When ordered KBr₀.₅I₀.₅ (R-3m, #166) is calculated with HSE06 hybrid DFT, the mass density is 2.874 g cm⁻³, the average nearest-neighbor distance ⟨dNN⟩ is 3.416 Å, the lattice parameter a is 4.875 Å, the c is 24.00 Å and the mean bond length between the K site and its 6 nearest neighbours is 3.454 Å. When Ba₄P₂FBr (P2/m, #10) is calculated with r2SCAN meta-GGA (remark: without LO-TO splitting), the highest optical phonon frequency at Γ is 242 1/cm.